Compound	Case	Theory	Remark	Result
aqueous-phase Zr–N bond scission by F⁻ in the model cluster ZrF3-NHZr(OH)3 for the oxidised surface of zirconium nitride	3 additional explicit water molecules, 1 M etchant, pathway in which the metal first binds the incoming group	PBE0-D3(BJ)/SMD//B3LYP-D4	this method missed its lab check; includes the metal's uptake of water; the metal may hold too few waters; forms with a further bridge, which can be much lower, were left out	reactant-complex free energy at 25 °C, referenced to the free reactants -122.6 kJ mol⁻¹; Gibbs free energy of the first transition state (Zr-F bond formation) relative to the separated reactants at 25 °C -102.8 kJ mol⁻¹; Gibbs free energy of the intermediate (bond intact, new non-water ligand on the metal) relative to the separated reactants at 25 °C -174.1 kJ mol⁻¹; G_rel(TS2) at 25 °C (Zr–N bond rupture, isolated reactants = 0) -96.8 kJ mol⁻¹; ΔG(separated reactants → product complex) at 25 °C -198.8 kJ mol⁻¹
the aqueous cleavage of the Si-Ge bond of SiH2(OH)-GeH3 (a cluster model of SiGe) by water	3 further explicit waters, in pure water, associative path	r2SCAN-D4/SMD//B3LYP-D4	this method missed its lab check	reactant-complex free energy at 25 °C, referenced to the free reactants 11.7 kJ mol⁻¹; Gibbs free energy of the first intermediate (adduct) relative to the separated reactants at 25 °C 78.2 kJ mol⁻¹; Gibbs free energy of the second intermediate (bond cleaved, new group on the central atom) relative to the separated reactants at 25 °C 44.0 kJ mol⁻¹; Gibbs free energy of TS3 (2 H transfers) relative to the separated reactants at 25 °C 43.8 kJ mol⁻¹; ΔG(separated reactants → product complex) at 25 °C -72.1 kJ mol⁻¹
aqueous cleavage of the Si-O bond of SiF3-OSi(OH)3 (a cluster model of SiO2) by water (helped by NH4⁺)	extra explicit waters: 3, etchant: 1 M, mechanism: associative	LC-ωPBE-D3(BJ)/SMD//B3LYP-D4	this method missed its lab check	reactant-complex free energy at 25 °C, referenced to the free reactants 23.9 kJ mol⁻¹; Gibbs free energy of the first transition state (Si-O bond formation) relative to the separated reactants at 25 °C 28.2 kJ mol⁻¹; Gibbs free energy of the first intermediate (adduct) relative to the separated reactants at 25 °C 14.6 kJ mol⁻¹; Gibbs energy ΔG of transition state 2 (transfer of hydrogen) relative to the infinitely separated reactants at 25 °C 17.9 kJ mol⁻¹; Gibbs free energy change from the separated reactants to the second intermediate, an adduct, at 25 °C 9.4 kJ mol⁻¹; free energy of the third activated complex (H transfer) relative to the sum of the individual reactant free energies at 25 °C 29.7 kJ mol⁻¹
aqueous-phase reaction of Si(OH)F2-OH with HF and H3O⁺ that breaks the Si–O bond	explicit solvation by 3 extra waters, 1 molar etchant in preassociated form, associative channel	ωB97M-V/C-PCM//B3LYP-D4	this method missed its lab check	reactant-complex free energy at 25 °C, referenced to the free reactants 40.8 kJ mol⁻¹; Gibbs free energy of the first transition state (Si-F bond formation) relative to the separated reactants at 25 °C 54.9 kJ mol⁻¹; Gibbs free energy of the first intermediate (adduct) relative to the separated reactants at 25 °C 29.3 kJ mol⁻¹; Gibbs energy ΔG of transition state 2 (transfer of hydrogen) relative to the infinitely separated reactants at 25 °C 31.1 kJ mol⁻¹; Gibbs free energy change from the separated reactants to the second intermediate, an adduct, at 25 °C 12.8 kJ mol⁻¹; G(TS3, Si-O breaking) − ΣG(isolated reactants) at 25 °C 24.2 kJ mol⁻¹
aqueous cleavage of the Hf-O bond of Hf(OH)3-OAl(OH)2(H2O) (a cluster model of doped or mixed HfO2) by acid hydrolysis with H3O⁺	extra explicit H2O: 3, etchant: 1 mol/L, reaction type: hydrolysis	r2SCAN-D4/SMD//B3LYP-D4	this method missed its lab check; includes the metal's uptake of water; the metal may hold too few waters; forms with a further bridge, which can be much lower, were left out	reactant-complex free energy at 25 °C, referenced to the free reactants -89.6 kJ mol⁻¹; activation free energy ΔG‡ for breaking the Hf-O bond at 25 °C (referenced to infinitely separated reactants) -46.9 kJ mol⁻¹; ΔG(separated reactants → product complex) at 25 °C -76.2 kJ mol⁻¹
cleavage of the Si–N bond of the silicon nitride cluster model Si(NHSiH3)2(OH)-NHSiH3 by NH3 in aqueous solution	extra explicit waters: 3, etchant: 1 M, mechanism: associative	ωB97M-V/SMD//B3LYP-D4	this method missed its lab check	reactant-complex free energy at 25 °C, referenced to the free reactants 24.9 kJ mol⁻¹; Gibbs free energy of the first transition state (Si-N bond formation) relative to the separated reactants at 25 °C 89.4 kJ mol⁻¹; ΔG(INT) vs. separated reactants (adduct, 25 °C) 82.2 kJ mol⁻¹; ΔG(separated reactants → product complex) at 25 °C 27.5 kJ mol⁻¹
the aqueous cleavage of the Ge-Si bond of Ge(GeH3)(SiH3)(OH)-SiH3 (a cluster model of SiGe) by OH⁻	3 further explicit waters, etchant at 1 mol/L, associative path	ωB97M-V/SMD//B3LYP-D4	this method missed its lab check	reactant-complex free energy at 25 °C, referenced to the free reactants 13.3 kJ mol⁻¹; Gibbs free energy of the first transition state (Ge-O bond formation and H transfer) relative to the separated reactants at 25 °C 31.3 kJ mol⁻¹; Gibbs free energy of the first intermediate (adduct) relative to the separated reactants at 25 °C 27.7 kJ mol⁻¹; Gibbs free energy of the second intermediate (bond cleaved, new group on the central atom) relative to the separated reactants at 25 °C 74.8 kJ mol⁻¹; free energy of the third activated complex (H transfer) relative to the sum of the individual reactant free energies at 25 °C 88.3 kJ mol⁻¹; ΔG(separated reactants → product complex) at 25 °C 1.5 kJ mol⁻¹
F⁻-induced Si–C bond scission in Si(OH)2F–CH3 (low-k SiCOH cluster model) in aqueous solution	extra explicit waters: 3, etchant: 1 M, mechanism: associative	PBE0-D3(BJ)/SMD//B3LYP-D4	this method missed its lab check	reactant-complex free energy at 25 °C, referenced to the free reactants 12.8 kJ mol⁻¹; Gibbs free energy of the first transition state (Si-F bond formation) relative to the separated reactants at 25 °C 42.4 kJ mol⁻¹; ΔG(INT) vs. separated reactants (adduct, 25 °C) 26.8 kJ mol⁻¹; Gibbs energy at 25 °C of the second activated complex (Si–C bond scission and 2 hydrogen transfers) taking the separated reactants as zero 169.2 kJ mol⁻¹; ΔG(separated reactants → product complex) at 25 °C -69.8 kJ mol⁻¹